| crystal | symmetry | system | theory | remark | result |
|---|---|---|---|---|---|
| monoclinic V₉MoW | Cm | - | SG4 | - | volume per atom 13 Å3/atom |
| GeBi3O7 | C2221 | - | GGA-PBEsol | doubtful: the average over energy may be far from the value at the Fermi level itself, and can even change the other way | DOS near EF (about ±0.4 eV) 0.284 states/eV per atom |
| triclinic C₉Fe₃O₉Te₂ | P1̄ | pressurized to 1 GPa | r2SCAN+rVV10 | - | computed direct band gap 1.998 eV |
| rhombohedral SrCaS₂O₈ | R3̄ | +1.6% axial strain in the [0001] direction | GGA-PBEsol | - | volume per atom 13 Å3/atom |